First-principles data

According to r²SCAN, tetragonal PtMg2LaGe in I4mm, tetragonal has a Drude plasma energy ħΩ_p of 4.43 eV, an rms band velocity at the Fermi level of 6.87 ×10⁵ m/s, a product of resistivity and mean free path of 17.5 ×10⁻¹⁶ Ω m², a ħω_p,min of 4.20 eV, a max. plasma freq. of 4.85 eV and a ρ × λ (best axis) of 16.6 ×10⁻¹⁶ Ω m².